Calculated properties

ZrSiO4 (I41/amd), B on O's site by DFT (r2SCAN) => net atomic charge of B from Bader analysis, defect charge state -2 -1.72 e, net atomic charge of B from Bader analysis, defect charge state -3 -1.99 e